| formula | system | method | remark | E$_{seg}$ relative to the most stable site in bulk Mo (negative if bound) [eV] |
|---|---|---|---|---|
| interstitial C at the asymmetric 35.4° grain boundary (1 -4 1)/(-11 -4 5) (Σ27) in bcc Mo | site ranked 21 of 67 from the most stable by a learned potential, 0.79 solute atoms per nm² | DFT (PBEsol) | not checked against measurements | -1.53 |